Calculated properties

Calculations on CaMgSe₂ [Cmcm, no. 63] with TM yield an E_f of -1.60 eV per atom. Calculations on Ba2Sr2Zn [P4/mmm] with AM05 yield an E_f of 0.19 eV per atom. Calculations on Mg₄Pt₃AuAl₂ [C2, no. 5] with r2SCAN+SOC yield an E_f of -0.80 eV per atom. With LDA, we obtain for Cu₂CdTiS₂Se₂ [Fmm2, no. 42] an E_f of -0.65 eV per atom. With r²SCAN, we obtain for ordered Zr₀.₅Ti₁.₅ZnN [Pm, no. 6] an E_f of -1.11 eV per atom. Calculations on Ca2AsCl [P4/mmm] with rSCAN yield an E_f of -1.88 eV per atom. Calculations on TiSi₂C₃ [P3m1, no. 156] with HSE06 yield an E_f of -0.21 eV per atom. With SevenNet-0+D3(BJ) (machine-learned potential), we obtain for Zn₂TiSnO₆ [R3, no. 146] an E_f of -2.02 eV per atom. With r2SCAN+rVV10, we obtain for AuPbAsO4 [P-1] an E_f of -1.15 eV per atom. With LDA, we obtain for TlLiCa₃O₄ [Cm, no. 8] (remark: doubtful: it includes the strain energy of another functional's geometry) an E_f of -2.54 eV per atom. With vdW-DF-cx, we obtain for YSc₂In₃Se₆ [C2/m, no. 12] an E_f of -1.34 eV per atom. Calculations on SrRhIrGe₂ [I-4m2, no. 119] with vdW-DF-cx (remark: doubtful: it includes the strain energy of another functional's geometry) yield an E_f of -0.72 eV per atom. Calculations on Pd₂PtIn₃ [P-3m1, no. 164] with MS-B86bl yield an E_f of -0.50 eV per atom. Calculations on pyrite-type Ir₃Te₈ [R-3, no. 148] with mBEEF yield an E_f of -0.30 eV per atom. With r²SCAN, we obtain for NbNi₃Si₄ [R3, no. 146] an E_f of -0.30 eV per atom. Calculations on Hf₂Zr₂Al₃ [P6/mmm, no. 191] with SCAN yield an E_f of -0.46 eV per atom. Calculations on TiAgBr₆ [P-1, no. 2] with mBEEF (remark: doubtful: it includes the strain energy of another functional's geometry) yield an E_f of -0.92 eV per atom. With HSE06, we obtain for Ba₂InSi₃ [Cm, no. 8] an E_f of -0.31 eV per atom. Calculations on I2BrF [C2/m] with LDA (remark: doubtful: it includes the strain energy of another functional's geometry) yield an E_f of -0.80 eV per atom. With r2SCAN+rVV10, we obtain for Ga₂Al₂BP₅ [R3m, no. 160] an E_f of -0.43 eV per atom. Calculations on VTaCO [P-6m2] with BLYP yield an E_f of -0.96 eV per atom. Calculations on Ni₆InSb [P-6m2, no. 187] with SevenNet-l3i5 (machine-learned potential) yield an E_f of -0.14 eV per atom. With PET-MAD-S 1.6 (machine-learned potential), we obtain for Ta2W4Ti [R-3m] an E_f of -0.08 eV per atom. With PBEsol, we obtain for GePb5C2 [Pmm2] an E_f of 0.92 eV per atom. Calculations on BiSb₃STe₅ [Pm, no. 6] with LDA (remark: doubtful: it includes the strain energy of another functional's geometry) yield an E_f of -0.16 eV per atom. With PBEsol+D3(BJ), we obtain for ordered Ca₂NCl₀.₅I₀.₅ [R-3m, no. 166] an E_f of -1.69 eV per atom. With r2SCAN+SOC, we obtain for Cd₅HgS₄Te₂ [P1, no. 1] an E_f of -0.63 eV per atom. With PBEsol, we obtain for Mg₂ZnO₃ [Immm, no. 71] an E_f of -1.91 eV per atom. With PBEsol, we obtain for Ba₂As [I4/mmm, no. 139] an E_f of -0.89 eV per atom. With PBEsol, we obtain for ordered BaHf₀.₅Ti₀.₅RhP₂ [C222, no. 21] an E_f of -1.11 eV per atom. Calculations on Cd5Mg3Se4Te4 [R3m] with r²SCAN yield an E_f of -0.87 eV per atom. Calculations on Ti₂CuC [P6₃/mmc, no. 194] with HSE06 (remark: doubtful: it includes the strain energy of another functional's geometry) yield an E_f of -0.49 eV per atom.